With r²SCAN+rVV10, we obtain for atomic O adsorbed on GaN(0001), with H on three in four of the top Ga atoms (adsorbate surface density 0.95 × 10¹⁸ m⁻²) (remark: the slab has an unscreened polarization field; at best metastable, as a reacted form is lower in r2SCAN+rVV10; a bond of the surface opens) a minimum O-Ga distance between adsorbate O and surface Ga of 1.78 Å and a minimum O-N distance between adsorbate O and surface N of 1.55 Å.
With r²SCAN+rVV10, we obtain for iPrOH adsorbed on amorphous InGaZnO4 with 6.9 OH per nm² (molecularly adsorbed at 0.86 per nm²) (remark: one small patch, and a learned potential made the glass; the surface is metastable, as it has a lower form) a minimum O-Ga distance between adsorbate O and surface Ga of 2.11 Å, a shortest H-bond length, O-H···O, measured from the adsorbate's H to the acceptor O of 1.65 Å, a largest change in oxygen-hydrogen bond length on adsorption of 0.032 Å and a largest change in carbon-oxygen bond length on adsorption of 0.017 Å.
With r²SCAN+rVV10, we obtain for MeOH adsorbed on fluorinated β-Ga2O3(010), with 2.9 terminal F and 8.7 bridging F per nm² (molecularly adsorbed at 0.73 per nm²) (remark: the surface is metastable, as it has a lower form) a minimum O-Ga distance between adsorbate O and surface Ga of 1.96 Å, a shortest O-H···F hydrogen bond length, from adsorbate H to acceptor F of 1.54 Å, a largest change in oxygen-hydrogen bond length on adsorption of 0.037 Å, a largest change in carbon-oxygen bond length on adsorption of 0.032 Å and a largest change in carbon-hydrogen bond length on adsorption of -0.011 Å.